DFT results

- (001) BaSc$_3$InN$_2$ surface (No. 129): r²SCAN specific surface energy 0.21 J/m²
- GaNb$_4$Se$_9$ (No. 156): r²SCAN+rVV10 theoretical band gap 0.00 eV
- Ti$_2$In$_5$ (No. 127): r²SCAN net spin moment 0.00 μB/atom
- Sr$_6$Ti$_5$IrV$_{11}$MoO$_{48}$ (No. 1): r²SCAN formation energy from the elements -2.85 eV/atom
- Fr6ScSb3 (P21/m): r²SCAN+rVV10 K$_0$ 15 GPa
- Sc$_3$GaO$_6$ (No. 206): TASK theoretical TASK lowest direct band gap minus fundamental band gap 0.00 eV
- MgC$_2$ (No. 136): HSE theoretical direct gap E$_g$^dir 3.99 eV
- Ba4GeO (Cmcm), (310) surface: r²SCAN specific surface energy 0.30 J/m²